Computed values

1. α-germanium nitride, neutral H interstitial, 28-atom cell, N-rich: r²SCAN+rVV10 (remark: doubtful: it includes the strain energy of another functional's geometry) formation energy 1.84 eV
2. rutile HfO2 in P42/mnm, (110) surface, 6.9 Å film: HSE06 calculated smallest direct gap 5.586 eV [lab value: bulk HfO2 (phase not stated): smallest direct gap 5.9 eV]
3. WTiC2 in P-6m2, (11-20) slab, 7.2 Å film: r²SCAN work function 4.10 eV
4. CaZrTa2O8 in C2: PBEsol calculated widest gap near the Fermi level 3.526 eV, calculated gap between filled and empty levels 3.526 eV
5. Sn3SSe2 in P-3m1, neutral Sn-on-S antisite, 24-atom cell: PBEsol mean outward shift of the defect site's first shell of neighbours 0.038 Å, largest shift of a host atom 0.102 Å
6. SnGeO4 in P-421m, (100) slab, 9.2 Å film: PBEsol calculated smallest direct gap 1.621 eV
7. SnSSe in C2/m, sheet, 2 layers: revPBE+D3(BJ) ionization potential 6.01 eV
8. Sn4S7Se in Pm, two-dimensional structure, 2 layers: optB88-vdW (remark: doubtful) ionization potential 6.68 eV